DFT results

formula & case & theory & remark & result \\
\hline
a-HfO2 (6.7 OH/nm²) & reaction C5H13O3Si* + H* → C5H14O3Si at a full inhibitor layer of trimethoxy(propyl)silane (bound by Si(nPr)(OMe)3 + H* → SiC5H13O2* + CH4O; 2.5 per nm²), cell footprint 1.19 nm² & transition-state theory on r²SCAN+rVV10 & this method missed its lab check on layers' densities and losses; a higher saddle may lie on the way; one patch of a glass that a learned potential made & Arrhenius activation energy of the forward reaction (250 °C) 1.09 eV; log10 of the prefactor of the forward reaction in s⁻¹ (250 °C) 14.3; log10 of the rate constant of the forward reaction in s⁻¹ (250 °C) 3.8; log10 of the reverse rate constant in s⁻¹ (250 °C) 12.6 \\
amorphous Al2O3 with 7.2 OH per nm² & reaction C6H15OSi* + H* → C6H16OSi at a full inhibitor layer of butyl(dimethylamino)dimethylsilane (bound by SiMe2(nBu)(NMe2) + H* → SiC6H15* + C2H7N; 2.7 per nm²), 1.11 nm² cell & transition-state theory on r²SCAN+rVV10 & this method missed its lab check on layers' densities and losses; one patch of a glass that a learned potential made; the slab has a lower form & Arrhenius activation energy of the forward reaction (250 °C) 0.34 eV; log10 of the prefactor of the forward reaction in s⁻¹ (250 °C) 12.9; log10 of the rate constant of the forward reaction in s⁻¹ (250 °C) 9.6; log10 of the reverse rate constant in s⁻¹ (250 °C) 12.3; Arrhenius activation energy of desorption of the gaseous product (250 °C) 1.11 eV; log10 of the prefactor of desorption of the gaseous product in s⁻¹ (250 °C) 19.4 \\
amorphous SiO2 with 4.1 OH per nm² & reaction C4H11O3Si* + H* → Si(nBu)(OH)3 at a full inhibitor layer of butyltrihydroxysilane (bound by Si(nBu)(OH)3 + H* → SiC4H11O2* + H2O; 2.8 per nm²), 1.45 nm² cell & transition-state theory on HSE06-D3(BJ)//r²SCAN+rVV10 & r2SCAN+rVV10 missed its lab check on layers' densities and losses; a higher saddle may lie on the way; one patch of a glass that a learned potential made; the saddle covers only part of the step; the slab has a lower form & Arrhenius activation energy of the forward reaction (250 °C) 1.88 eV; log10 of the rate constant of the forward reaction in s⁻¹ (250 °C) -4.2; log10 of the reverse rate constant in s⁻¹ (250 °C) 10.4 \\